PbCu6O8 (Fm-3m), temperature: 300, grain: 50 | r2SCAN+U | 4-phonon to total scattering rate ratio τ_4ph⁻¹/τ_tot⁻¹ for heat-carrying modes (phonon BTE, r2SCAN+U, 300 K): 3.9 % | Λ_50 (r2SCAN+U phonon BTE, 300 K): 108.3 nm | proportion of r2SCAN+U κ_lat remaining with grain-boundary scattering in 50 nm grains at room temperature: 38 %
MoO4Sr (P21/c) | r2SCAN+U | 4-phonon to total scattering rate ratio τ_4ph⁻¹/τ_tot⁻¹ for heat-carrying modes (phonon BTE, r2SCAN+U, 300 K): 27.7 %
Al2Ge2Ni2O9 (P-3c1), temperature: 300 | r2SCAN+U | 4-phonon to total scattering rate ratio τ_4ph⁻¹/τ_tot⁻¹ for heat-carrying modes (phonon BTE, r2SCAN+U, 300 K): 3.2 % | Λ_50 (r2SCAN+U phonon BTE, 300 K): 85.4 nm
LaMoO3 (Pnma), temperature: 300 | r2SCAN+U | 4-phonon to total scattering rate ratio τ_4ph⁻¹/τ_tot⁻¹ for heat-carrying modes (phonon BTE, r2SCAN+U, 300 K): 7.0 % | Λ_50 (r2SCAN+U phonon BTE, 300 K): 48.2 nm
K3MoO4 (P21/c), temperature: 300 | r2SCAN+U | 4-phonon to total scattering rate ratio τ_4ph⁻¹/τ_tot⁻¹ for heat-carrying modes (phonon BTE, r2SCAN+U, 300 K): 25.8 % | Λ_50 (r2SCAN+U phonon BTE, 300 K): 3.9 nm
GaMoO3 (P63/mmc), temperature: 300 | r2SCAN+U | 4-phonon to total scattering rate ratio τ_4ph⁻¹/τ_tot⁻¹ for heat-carrying modes (phonon BTE, r2SCAN+U, 300 K): 7.4 % | Λ_50 (r2SCAN+U phonon BTE, 300 K): 220.6 nm | gain in phonon thermal conductivity at room temperature with a single isotope per element (r2SCAN with a Hubbard U): 4.9 %
β-B4NiO7, temperature: 300 | r2SCAN+U | 4-phonon to total scattering rate ratio τ_4ph⁻¹/τ_tot⁻¹ for heat-carrying modes (phonon BTE, r2SCAN+U, 300 K): 2.6 % | Λ_50 (r2SCAN+U phonon BTE, 300 K): 174.1 nm
Mg4NiO5 (R-3m), temperature: 300 | r2SCAN+U | 4-phonon to total scattering rate ratio τ_4ph⁻¹/τ_tot⁻¹ for heat-carrying modes (phonon BTE, r2SCAN+U, 300 K): 7.3 % | Λ_50 (r2SCAN+U phonon BTE, 300 K): 22.4 nm | gain in phonon thermal conductivity at room temperature with a single isotope per element (r2SCAN with a Hubbard U): 8.1 %
F4V (Pmna) | r2SCAN+U+rVV10 | 4-phonon to total scattering rate ratio τ_4ph⁻¹/τ_tot⁻¹ for heat-carrying modes (phonon BTE, r2SCAN+U, 300 K): 21.1 % | Λ_50 (r2SCAN+U phonon BTE, 300 K): 10.9 nm
B2NiO6Si (R-3), temperature: 300 | r2SCAN+U | 4-phonon to total scattering rate ratio τ_4ph⁻¹/τ_tot⁻¹ for heat-carrying modes (phonon BTE, r2SCAN+U, 300 K): 3.7 % | Λ_50 (r2SCAN+U phonon BTE, 300 K): 56.7 nm
MgCr2O4 (Fd-3m), temperature: 300 | r2SCAN+U | 4-phonon to total scattering rate ratio τ_4ph⁻¹/τ_tot⁻¹ for heat-carrying modes (phonon BTE, r2SCAN+U, 300 K): 3.8 % | Λ_50 (r2SCAN+U phonon BTE, 300 K): 249.3 nm
MgMnO2 (R-3m), temperature: 300, grain: 20 | r2SCAN+U | 4-phonon to total scattering rate ratio τ_4ph⁻¹/τ_tot⁻¹ for heat-carrying modes (phonon BTE, r2SCAN+U, 300 K): 9.3 % | Λ_50 (r2SCAN+U phonon BTE, 300 K): 24.6 nm
CrMoSiO6 (P42nm), temperature: 300 | r2SCAN+U | 4-phonon to total scattering rate ratio τ_4ph⁻¹/τ_tot⁻¹ for heat-carrying modes (phonon BTE, r2SCAN+U, 300 K): 1.8 % | Λ_50 (r2SCAN+U phonon BTE, 300 K): 119.3 nm | gain in phonon thermal conductivity at room temperature with a single isotope per element (r2SCAN with a Hubbard U): 3.9 %
NiO2Zn (P4/mmm), temperature: 300 | r2SCAN+U | 4-phonon to total scattering rate ratio τ_4ph⁻¹/τ_tot⁻¹ for heat-carrying modes (phonon BTE, r2SCAN+U, 300 K): 12.5 % | Λ_50 (r2SCAN+U phonon BTE, 300 K): 215.0 nm | gain in phonon thermal conductivity at room temperature with a single isotope per element (r2SCAN with a Hubbard U): 1.9 %
CoMg3O4 (R-3m), temperature: 300 | r2SCAN+U | 4-phonon to total scattering rate ratio τ_4ph⁻¹/τ_tot⁻¹ for heat-carrying modes (phonon BTE, r2SCAN+U, 300 K): 7.0 % | Λ_50 (r2SCAN+U phonon BTE, 300 K): 24.0 nm | gain in phonon thermal conductivity at room temperature with a single isotope per element (r2SCAN with a Hubbard U): 5.1 %
Ag4Co2MnNiO8 (P2/m), temperature: 300 | r2SCAN+U | 4-phonon to total scattering rate ratio τ_4ph⁻¹/τ_tot⁻¹ for heat-carrying modes (phonon BTE, r2SCAN+U, 300 K): 14.6 % | Λ_50 (r2SCAN+U phonon BTE, 300 K): 46.7 nm